{"formula": "TiSi2", "sg": "#70", "case": "random distribution of C on the Si sublattice, 18% of Si sites, equivalent to 11.9 per 100 total lattice sites", "xc": "DFT-PBEsol", "remark": "the lattice partly rebuilt itself on relaxing", "minimum C–C nearest-neighbor distance [Å]": 2.75, "smallest separation between any carbon atom and its nearest titanium neighbour [Å]": 2.01, "smallest separation between any carbon atom and its nearest silicon neighbour [Å]": 1.84, "minimum Ti–Ti nearest-neighbor distance [Å]": 2.53, "smallest separation between any titanium atom and its nearest silicon neighbour [Å]": 2.37, "minimum Si–Si nearest-neighbor distance [Å]": 2.32}